Calculated properties

With LDA (VWN), we obtain for PtAg3Ga4 (R3) a near-Fermi-level density of states (DOS, window half-width ≈ 0.2 eV) of 0.390 states/eV per atom.

With rev-vdW-DF2, we obtain for trigonal Zr3S4Te2 (P3m1) (at 6 GPa) a volume of 22.0 A^3/atom.